First-principles data

Cd<sub>3</sub>Zn<sub>4</sub>S<sub>7</sub> (Cm, #8), neutral S-site vacancy (VS) (site 4 of 7), 28-atom simulation cell by LDA -> calculated widest DOS gap near the Fermi level E<sub>F</sub> 1.700 eV, calculated energy gap between occupied and unoccupied states 1.700 eV
Ti<sub>3</sub>InS<sub>6</sub> (R-3, #148), (11-20) face, t<sub>film</sub> = 5.8 Å by HSE06 (remark: doubtful) -> calculated E<sub>gap</sub> 0.37 eV
Ti<sub>2</sub>NbMo<sub>5</sub> (I4/mmm, #139), substitutional Zr impurity at the Nb site (ZrNb), substitution level 1/4 by r2SCAN -> a 6.347 Å, unit cell dimension c 6.336 Å, mean distance between the dopant and its 8 nearest neighbours 2.783 Å, ΔV<sub>atom</sub>/V<sub>atom</sub> 0.631 %
Bi<sub>3</sub>SbP<sub>4</sub>S<sub>4</sub> (P1, #1) by HSE06+D3 -> average nearest-neighbor distance around Bi (CN = 2) 2.624 Å